Calculated properties

LAK run on Na4MgSiGeSe6 (P1) (remark: doubtful: it includes the strain energy of another functional's geometry) finished: alloy formation enthalpy from the C2 parent compounds Na4MgSi2Se6 and Na4MgGe2Se6 = -0.549 meV per atom